crystal & system & theory & reactant Ir-N distance to the leaving group [angstrom] & total Wiberg-Mayer bond order to the leaving ligand & atoms-in-molecules (AIM) charge on the leaving ligand in the reactant [e] & vertical electronic dissociation energy (unrelaxed fragments) [kJ/mol] \\
\hline
gas-phase reaction Ir(Me-amd)3 → Ir(Me-amd)2 + Me-amd & Me-amd: N,N'-dimethylacetamidinato & PBE0-D3(BJ) & 2.061 & 0.94 & -0.43 & 531 \\